Calculated properties

Crystal, Space group, System, Theory, Result
GaAlSe3, Cmc21, "two-dimensional (2D) nanosheet, thickness 1 layer", HISS+SOC, electron affinity (EA) 3.73 eV
In2S3, R-3c, "Pd substituting for In, 1 in 12", TPSS, cell spin magnetic moment 0.958 μB; largest on-site spin moment 0.358 μB
Nb4CoNi5Al2, Amm2, -, PBEsol, computed band gap Eg 0.00 eV
A15-type V3Ge, -, "Rh atom occupying a vanadium lattice site (Rh_V), 1 out of 24", r²SCAN, DOS near EF (about ±0.4 eV) 1.022 states/eV per atom